DFT results

| formula | symmetry | case | functional | result | expt. |
|---|---|---|---|---|---|
| Mo7Si16AsO48 | P2, #3 | - | r2SCAN+U | crystallographic density Dx 3.83 g/cm3; decomposition energy ΔEd (compound minus competing phases) 95 meV/atom | - |
| Th3Sb2F6 | P-62m, #189 | - | r2SCAN+rVV10 | crystallographic density Dx 8.11 g/cm3; decomposition energy ΔEd (compound minus competing phases) 103 meV/atom; cohesive energy 6.01 eV per atom | - |
| Li2GeI4 | R-3m, #166 | - | r2SCAN+rVV10 | crystallographic density Dx 4.22 g/cm3; decomposition energy ΔEd (compound minus competing phases) 32 meV/atom; cohesive energy 2.75 eV per atom | - |
| Hf10Ge6N | P-31m, #162 | no spin | r2SCAN | crystallographic density Dx 12.37 g/cm3; cohesive energy 6.32 eV per atom; DOS at the Fermi level 0.402 per eV per atom | - |
| intermetallic WNi5Cu3 | Pmm2, #25 | - | r2SCAN | crystallographic density Dx 10.92 g/cm3; decomposition energy ΔEd (compound minus competing phases) 39 meV/atom; cohesive energy 4.76 eV per atom; DOS at the Fermi level 0.55 per eV per atom | - |
| erbium bismuth antimonide Er4BiSb3 | Pm-3m, #221 | - | r2SCAN | crystallographic density Dx 8.81 g/cm3; decomposition energy ΔEd (compound minus competing phases) 3 meV/atom; DOS at the Fermi level 0.10 per eV per atom | - |
| intermetallic NdAg9Au17 | Imm2, #44 | - | r2SCAN | crystallographic density Dx 15.30 g/cm3; decomposition energy ΔEd (compound minus competing phases) 74 meV/atom; DOS at the Fermi level 0.31 per eV per atom | - |
| La6CuW2O13Cl5 | P-1 | - | r2SCAN+rVV10 | crystallographic density Dx 6.63 g/cm3; decomposition energy ΔEd (compound minus competing phases) 39 meV/atom; cohesive energy 6.45 eV per atom | - |
| RbTa7Mo2N10 | Amm2 | - | r2SCAN+rVV10 | crystallographic density Dx 10.94 g/cm3; decomposition energy ΔEd (compound minus competing phases) 52 meV/atom; cohesive energy 7.12 eV per atom; DOS at the Fermi level 0.11 per eV per atom | - |
| holmium scandium beryllium silicide Ho3ScBe4Si4 | P-3m1, #164 | - | r2SCAN | crystallographic density Dx 5.73 g/cm3; decomposition energy ΔEd (compound minus competing phases) 2 meV/atom; DOS at the Fermi level 0.41 per eV per atom | - |
| Rb3GdSc2O6 | I-42d | - | r2SCAN | crystallographic density Dx 4.12 g/cm3; decomposition energy ΔEd (compound minus competing phases) 71 meV/atom; cohesive energy 5.45 eV per atom | - |
| indium zirconium nitride InZr4N4 | I4/mmm, #139 | - | r2SCAN | crystallographic density Dx 6.89 g/cm3; decomposition energy ΔEd (compound minus competing phases) 175 meV/atom; cohesive energy 6.49 eV per atom; DOS at the Fermi level 0.37 per eV per atom | - |
| nickel rhodium oxide Ni17Rh2O20 | P1, #1 | - | r2SCAN+U | crystallographic density Dx 6.86 g/cm3; decomposition energy ΔEd (compound minus competing phases) 40 meV/atom | - |
| Al4Nb4Si4C11 | R-3m, #166 | - | r2SCAN | crystallographic density Dx 4.76 g/cm3; decomposition energy ΔEd (compound minus competing phases) 58 meV/atom; cohesive energy 6.53 eV per atom; DOS at the Fermi level 0.13 per eV per atom | - |
| potassium zinc gallium phosphide K2Zn2Ga7P9 | Imm2, #44 | - | r2SCAN+rVV10 | crystallographic density Dx 3.79 g/cm3; decomposition energy ΔEd (compound minus competing phases) 48 meV/atom; cohesive energy 3.41 eV per atom | - |
| hexagonal PbPt | - | - | r2SCAN | crystallographic density Dx 14.97 g/cm3; decomposition energy ΔEd (compound minus competing phases) -60 meV/atom; cohesive energy 4.56 eV per atom; DOS at the Fermi level 0.48 per eV per atom | - |
| hafnium vanadium silicide Hf3V2Si3 | P63/mcm, #193 | - | r2SCAN | crystallographic density Dx 9.33 g/cm3; decomposition energy ΔEd (compound minus competing phases) 7 meV/atom; cohesive energy 6.10 eV per atom; DOS at the Fermi level 0.37 per eV per atom | - |
| ZrLuBa2HO5 | I4mm, #107 | - | r2SCAN | crystallographic density Dx 6.66 g/cm3; decomposition energy ΔEd (compound minus competing phases) 19 meV/atom; cohesive energy 6.19 eV per atom | - |
| Ba4Sb2S | I-42d | - | r2SCAN+rVV10 | crystallographic density Dx 5.14 g/cm3; decomposition energy ΔEd (compound minus competing phases) 29 meV/atom; cohesive energy 4.10 eV per atom | - |
| Ba2Ac3O2N2H | I4/mmm | - | r2SCAN+rVV10 | crystallographic density Dx 8.13 g/cm3; cohesive energy 5.09 eV per atom; DOS at the Fermi level 0.266 per eV per atom | - |
| Li3Ga7N8 | Pmc21 | - | r2SCAN | crystallographic density Dx 5.27 g/cm3; decomposition energy ΔEd (compound minus competing phases) 68 meV/atom; cohesive energy 4.08 eV per atom | - |
| sodium tantalum selenide NaTaSe2 | P-6m2, #187 | - | r2SCAN+rVV10 | crystallographic density Dx 7.50 g/cm3; decomposition energy ΔEd (compound minus competing phases) 15 meV/atom; cohesive energy 4.81 eV per atom | - |
| CuMoSBr | P63/m | - | r2SCAN | crystallographic density Dx 4.75 g/cm3; cohesive energy 3.95 eV per atom; DOS at the Fermi level 0.444 per eV per atom | - |
| chalcopyrite CuInS2 | I-42d | - | r2SCAN+rVV10 | crystallographic density Dx 4.81 g/cm3; decomposition energy ΔEd (compound minus competing phases) -33 meV/atom; cohesive energy 3.87 eV per atom | density 4.73 g/cm³ (tetragonal) |
| barium scandium telluride BaSc2Te4 | Pnma, #62 | - | r2SCAN | crystallographic density Dx 5.40 g/cm3; decomposition energy ΔEd (compound minus competing phases) -23 meV/atom; cohesive energy 4.40 eV per atom | - |
| Ta4HfSc3Ba8O24 | Pm-3m, #221 | - | r2SCAN | crystallographic density Dx 7.46 g/cm3; decomposition energy ΔEd (compound minus competing phases) 7 meV/atom; cohesive energy 6.84 eV per atom; DOS at the Fermi level 0.15 per eV per atom | - |
| C54 TiGe2 | Fddd | - | r2SCAN | crystallographic density Dx 6.76 g/cm3; decomposition energy ΔEd (compound minus competing phases) 48 meV/atom; cohesive energy 4.54 eV per atom; DOS at the Fermi level 0.33 per eV per atom | density 6.69 g/cm³ (TiSi2 type, X-ray) |
| scandium technetium germanide ScTc4Ge2 | Pnnm, #58 | - | PBEsol | crystallographic density Dx 8.90 g/cm3; decomposition energy ΔEd (compound minus competing phases) 21 meV/atom; DOS at the Fermi level 0.57 per eV per atom | - |
| TaCa2SbO7 | C2/m, #12 | - | r2SCAN | crystallographic density Dx 5.86 g/cm3; decomposition energy ΔEd (compound minus competing phases) 18 meV/atom; cohesive energy 5.97 eV per atom | - |
| ordered Mg0.25Zn0.75Te | P-43m, #215 | - | r2SCAN | crystallographic density Dx 5.08 g/cm3; decomposition energy ΔEd (compound minus competing phases) 16 meV/atom; cohesive energy 2.58 eV per atom | - |
| intermetallic LuSc2WRu4 | Fd-3m, #227 | - | r2SCAN | crystallographic density Dx 10.85 g/cm3; cohesive energy 6.19 eV per atom; DOS at the Fermi level 0.298 per eV per atom | - |
| YLaBaSiO3N2 | Fmmm, #69 | - | r2SCAN | crystallographic density Dx 6.07 g/cm3; decomposition energy ΔEd (compound minus competing phases) 98 meV/atom; cohesive energy 6.26 eV per atom | - |